- interstitial O atom diffusing along the (101) twin boundary of C54-structure TiSi2, with a the shortest axis and c the longest: DFT-r2SCAN (remark: not checked against measurements) ΔE_seg (reference: same defect in bulk TiSi2, negative = segregation favored) -0.46 eV